DFT results

formula & functional & remark & result \\
\hline
Sr–V$_O$ pair (threefold O site) in polar-phase HfO$_2$ for Δμ(O) = −2 eV & VASP (PBEsol, Makov-Payne) & - & thermal ionisation energy of the first trapped electron 1.15 eV; first-electron lattice relaxation energy E$_{rel}$ 1.02 eV; binding energy E$_{bind}$ 2.30 eV \\
ZnTe, doped with 10^17.9 cm⁻³ P, grown at 1000 °C with anion share 0.3 & VASP (PBEsol with hybrid band edges) & in holes, at the solubility limit & log10 of the doping limit per cubic centimeter 19.30 \\